monoclinic Zn7Cd8ReSi16P32 (C2, no. 5) / r²SCAN / bulk modulus: 89 GPa
orthorhombic BiLa3O7 (Cmcm, no. 63) / G0W0 with spin-orbit coupling / computed band gap: 3.26 eV
monoclinic La6As5Te (C2/m, no. 12) / GGA-PBEsol / bulk modulus: 70 GPa
monoclinic SnHf3O8 (10-1) surface (P2, no. 3) / r²SCAN / surface energy: 2.16 J/m2